Simulation summary

ScAsSe (space group Pnma) was studied in DFT (r2SCAN), where its pressure coefficient of the band gap dE_g/dP equals -16.2 meV/GPa, its calculated volume deformation potential of the band gap a_V equals 1.33 eV, its calculated V(∂E_g^dir/∂V) equals 0.23 eV and its bulk modulus equals 82.1 GPa.